Within GGA-PBE, K₂LiFeF₆ [P3̄m1] (remark: without LO-TO splitting) is found to have a highest zone-center phonon of 573 cm⁻¹. Within GGA-PBEsol, chalcopyrite CdSiAs2 [I-42d] is found to have a hole mass (harmonic mean over directions) of 0.103 m_e.